{"compound": "monoclinic HfO2", "space_group": "P21/c", "system": "Pd on Hf's site, net spin 1 μB at charge -1 and 0 μB at charge -2, in a metastable form at charge -2", "method": "r²SCAN", "remark": "a lower electronic state was found; the host also self-traps holes; from an extrapolated curve; such barriers missed their lab check, and real ones can be far lower", "ΔEb for hole capture, q = -2 (classical, from potential energy curves along the configuration coordinate) [eV]": 1.01}